- Au1 Cu1 In1 Y1 (F-43m), (110) facet, 4.8 Å film: DFT (PBEsol) density of states within about 0.2 eV of the Fermi level 0.555 states/eV per atom
- Mg1 Pd2 (Pnma), (001) facet, 4.1 Å film: HSE06 hybrid DFT (remark: doubtful) density of states within about 0.2 eV of the Fermi level 0.333 states/eV per atom
- YCo2AlC (Cmcm): HSE12s density of states within about 0.2 eV of the Fermi level 0.346 states/eV per atom
- Mg1 Pd1 Rh1 Sc1 (F-43m), (110) facet, 6.7 Å film: HISS density of states within about 0.2 eV of the Fermi level 0.350 states/eV per atom
- Mg1 Pt5 Zn4 (P4/mmm), (101) facet, 8.5 Å film: DFT (PBEsol) density of states within about 0.2 eV of the Fermi level 0.321 states/eV per atom
- Ba1 Sn2 Zn1 (Cmcm), (001) facet, 9.5 Å film: HSE06 hybrid DFT density of states within about 0.2 eV of the Fermi level 0.381 states/eV per atom
- Ir2 Mg1 Sc3, (110)-oriented film, about 9 Å thick (on the ordered crystal's own axes), with Ni for the outermost Ir: DFT (PBEsol) (remark: doubtful) density of states within about 0.2 eV of the Fermi level 0.733 states/eV per atom
- Bi1 Cu1 Sn1 Te3 (P2₁/m), (100) facet, 9.0 Å film: DFT (PBEsol) density of states within about 0.2 eV of the Fermi level 0.251 states/eV per atom
- Zr3NbAl2C2 (P3m1), (11-20) surface, 6.5 Å film: r2SCAN+D3(BJ) density of states within about 0.2 eV of the Fermi level 0.556 states/eV per atom
- Al1 Co3 Mn2 (Cmmm), (010) facet, 11.9 Å film: HSE06 hybrid DFT density of states within about 0.2 eV of the Fermi level 0.462 states/eV per atom, spin polarisation near the Fermi level -41.08 %, largest spin moment on one atom 3.884 μB
- Hf1 Mg1 Sc2 (R-3m): r2SCAN meta-GGA density of states within about 0.2 eV of the Fermi level 1.211 states/eV per atom, mean Fermi velocity 1.956 10⁵ m/s
- Mo1 S3 Se1 V1 (Pm), 2D slab, 1 layer: BEEF-vdW density of states within about 0.2 eV of the Fermi level 0.624 states/eV per atom